Calculated properties

Task: estimate the SevenNet-l3i5 (machine-learned potential) result for monoclinic cadmium gallium oxide (Cc).
Answer: modulus of rigidity (Hill average) 21.41 GPa, E_VRH 57.84 GPa, Voigt-Reuss-Hill Poisson ratio ν_VRH 0.351, polycrystalline longitudinal sound velocity 4.167 km s⁻¹, transverse sound velocity vt of the polycrystalline aggregate 1.998 km s⁻¹ and Debye temperature from elastic constants 277.7 K

Task: estimate the PET-OMAD-S (machine-learned potential) result for monoclinic Hf3TiAlSi3 (Pm).
Answer: bulk elastic modulus 135 GPa

Q: What does DFT-PBEsol give for NaAs (P4/mmm) (on the lattice of NaSb)?
A: The calculated E_gap is 0.0 eV.

Q: What does SCAN give for tetragonal chromous oxide (P4_2/mmc) (under biaxial strain of -0.8% in the (001) plane)?
A: The highest spin magnetic moment among all atomic sites is 3.342 μ_B, the strain energy Es is 1.068 meV/atom and the mean biaxial stress (tension positive) is -1.540 GPa.

Q: What does GFN1-xTB (tight binding) give for trigonal ordered Ga0.75Al0.25N (P3m1)?
A: The bulk elastic modulus is 98 GPa.

Q: What does SevenNet-0 (machine-learned potential) give for orthorhombic YRe2SiC (Cmcm) (under biaxial strain of -2% in the (001) plane)?
A: The strain energy Es is 8.437 meV/atom and the mean biaxial stress (tension positive) is -4.306 GPa.

Q: What does r²SCAN+rVV10 give for tetragonal CsLiAu2Cl6 (I-4m2) (at 1.5 gigapascals)?
A: The atomic volume is 26 Å³ per atom.

Task: estimate the DFT-PBEsol result for orthorhombic BaSrZr2O6 (Amm2) (under biaxial strain of +4.5% in the (001) plane).
Answer: strain energy Es 49.61 meV/atom and mean biaxial stress (tension positive) 11.66 GPa